When MgIn2Te4 (magnesium indium telluride) in I-42m, no. 121 is calculated with r2SCAN+rVV10, the net magnetic moment μ is 0.00 μB/atom.
We ran r2SCAN on LiYPdGe2 in I-4m2, no. 119 and found that its net magnetic moment μ is 0.00 μB/atom.
When CsTlPb in I-42m is calculated with r2SCAN, the net magnetic moment μ is 0.00 μB/atom.
When TiRhGe in F-43m, no. 216 is calculated with r2SCAN, the net magnetic moment μ is 0.31 μB/atom.
When Rb2Ti2O5 (rubidium dititanate) in C2/m, no. 12 is calculated with r2SCAN, the net magnetic moment μ is 0.00 μB/atom.
When WO2Br2 (tungsten dioxydibromide) in Cc, no. 9 is calculated with vdW-DF3-opt2, the net magnetic moment μ is 0.00 μB/atom.
When MnFe2P in I-4, no. 82 is calculated with r2SCAN, the net magnetic moment μ is 1.98 μB/atom.
We ran r2SCAN on Cu3Mg2V2O10 in P-3m1 and found that its net magnetic moment μ is 0.00 μB/atom.